First-principles data

vdW-DF-cx run on In₂ZnO₂Cl₄ (C2/m, #12) finished: ρ_calc = 4.36 g/cm3, energy relative to competing phases = 13 meV atom⁻¹
r2SCAN run on TbNi2Ge2 (I4/mmm) finished: ρ_calc = 8.79 g/cm3, D(EF) = 0.61 per eV per atom
r²SCAN+rVV10 run on K2NiF4-type RuBa₂O₄ (I4/mmm, #139) finished: ρ_calc = 6.90 g/cm3, energy relative to competing phases = -24 meV atom⁻¹, cohesive energy Ec = 5.59 eV atom⁻¹, D(EF) = 0.26 per eV per atom
r²SCAN+rVV10 run on Ba₃Se₄I₂ (C2/c, #15) finished: ρ_calc = 5.05 g/cm3, energy relative to competing phases = -6 meV atom⁻¹, cohesive energy Ec = 4.07 eV atom⁻¹